DFT results

ordered ZrCuSi<sub>0.5</sub>Ge<sub>0.5</sub>P in P-4m2, No. 115, superlattice with a 1 + 1 repeat by optB88-vdW -> N(E) within ~0.4 eV of E<sub>F</sub> 0.189 states/eV per atom